Simulation summary

Formula; Symmetry; Theory; Lowest optical phonon at the zone centre (negative if imaginary) [cm⁻¹]; Mean electronic relative permittivity; Long-wavelength refractive index (mean over directions); Birefringence (extraordinary less ordinary index)
tetragonal SrBrI; P4/nmm; r2SCAN meta-GGA; 32.28; 3.751; 1.937; 0.007